DFT results

Q: What does BKS (force field) give for low quartz (silica) (under uniaxial strain of +0.75% in the [0001] direction)?
A: The strain energy is 0.229 meV atom⁻¹ and the uniaxial stress (tension positive) is 0.759 GPa.

Q: What does PET-OMAD-S (machine-learned potential) give for InYAl2N4 in P-42m (+1.5% biaxial strain in the (110) plane, other dimensions held)?
A: The strain energy is 6.494 meV atom⁻¹ and the half-trace of the in-plane stress tensor (compression negative) is 5.073 GPa.

Task: estimate the PET-MAD-S 1.6 (machine-learned potential) result for cubic Al4SbAs3 in P-43m (+2.25% (001) biaxial strain, out-of-plane dimension fixed).
Answer: strain energy 9.926 meV atom⁻¹ and half-trace of the in-plane stress tensor (compression negative) 2.831 GPa

Task: estimate the PET-OMat-S (machine-learned potential) result for MnP-type iron monophosphide (-1.5% (001) biaxial strain, out-of-plane dimension fixed).
Answer: strain energy 7.776 meV atom⁻¹ and half-trace of the in-plane stress tensor (compression negative) -7.645 GPa

Q: What does CHGNet 0.3.0 (machine-learned potential) give for cubic barium titanate in Pm-3m (under +5.4% shear between [110] and [001])?
A: The strain energy is 11.31 meV atom⁻¹ and the τ_shear is 5.140 GPa.

Q: What does CHGNet 0.3.0 (machine-learned potential) give for tetragonal BaSrTi2O6 (BST50) in P4/mmm (under uniaxial strain of -1.6% in the [110] direction)?
A: The strain energy is 2.257 meV atom⁻¹ and the uniaxial stress (tension positive) is -3.640 GPa.

Q: What does PET-OMat-S (machine-learned potential) give for trigonal FeCoNi in P3m1 (+1.5% (0001) biaxial strain, out-of-plane dimension fixed)?
A: The strain energy is 6.388 meV atom⁻¹ and the half-trace of the in-plane stress tensor (compression negative) is 5.896 GPa.

Task: estimate the DFT-PBEsol result for MgZnO2 in P4/mmm (-0.8% uniaxial strain along [110]).
Answer: strain energy 0.490 meV atom⁻¹ and uniaxial stress (tension positive) -1.625 GPa

Task: estimate the MACE-MPA-0 (machine-learned potential) result for orthorhombic GaAlAsBi in I212121 (-1% biaxial strain parallel to (001)).
Answer: strain energy 1.164 meV atom⁻¹ and half-trace of the in-plane stress tensor (compression negative) -0.667 GPa

Task: estimate the PET-OMAD-S (machine-learned potential) result for a sheet of GeSb2SeTe3 (+2% biaxial strain in its plane).
Answer: strain energy 4.369 meV atom⁻¹ and avg. in-plane σ2D (tension > 0) 1.468 N/m

Q: What does DFT-PBE give for rhombohedral Si7C3 in R3m (-1.5% biaxial strain parallel to (0001)) (remark: doubtful)?
A: The strain energy is 3.511 meV atom⁻¹.

Q: What does r2SCAN+D4 give for CuHFCl in R3m (+2% biaxial strain in the (0001) plane)?
A: The strain energy is 3.925 meV atom⁻¹ and the half-trace of the in-plane stress tensor (compression negative) is 1.820 GPa.

Task: estimate the GFN1-xTB (tight binding) result for monoclinic Ni3PdSi4 in Pm (under uniaxial strain of +1.2% in the [010] direction) (remark: doubtful: it relaxed to a cell whose proportions differ from the given one's by over 8%).
Answer: strain energy 0.362 meV atom⁻¹ and uniaxial stress (tension positive) 0.681 GPa

Q: What does PET-MAD-S 1.6+D3(BJ) (machine-learned potential) give for BiSbTe3 in R3m (+0.75% uniaxial strain along [11-20])?
A: The strain energy is 0.237 meV atom⁻¹ and the uniaxial stress (tension positive) is 0.296 GPa.

Q: What does GFN1-xTB (tight binding) give for tetragonal GeSi3 in P-4m2 (+1% biaxial strain parallel to (100))?
A: The strain energy is 2.235 meV atom⁻¹ and the half-trace of the in-plane stress tensor (compression negative) is 1.563 GPa.

Task: estimate the MEAM (force field) result for orthorhombic MnFeNi2 in Pmmm (+1% biaxial strain parallel to (100)).
Answer: strain energy 2.117 meV atom⁻¹ and half-trace of the in-plane stress tensor (compression negative) 2.906 GPa